First-principles data

compound; symmetry; case; theory; remark; enthalpy relative to the Pm-3m structure [meV/atom]
NaTaO3 (sodium tantalum oxide); Pnma; at 8 gigapascals; DFT (LDA); -; -70.89
SrSnO3 (strontium stannate); Imma; at 7.5 gigapascals; rigid-ion Morse (force field); -; -8.00
CsHgBr3; I4/mcm; at 0.5 GPa; PBE+D3; doubtful; 1.21
Si (silicon); -; at 10 gigapascals; SCC-DFTB (tight binding); -; -157.5
Fe3Pd; Cmmm; at 3 GPa; LAK; doubtful: it includes the strain energy of another functional's geometry; -23.24